| crystal | symmetry | theory | result |
|---|---|---|---|
| CuHg2BSe4 | I-4 | WC | mean atomic volume 22.1 Å3/atom |
| ordered ZrTe0.25Se0.75 | I4mm | RPA@r2SCAN | ΔH_f -1.25 eV atom⁻¹ |
| PtCo2Cu3 | P-6m2 | MACE-MPA-0 (machine-learned potential) | ΔH_f 0.10 eV atom⁻¹ |
| ordered SrAs0.25P2.75 | P1 | TM | calculated minimum direct band gap 1.482 eV |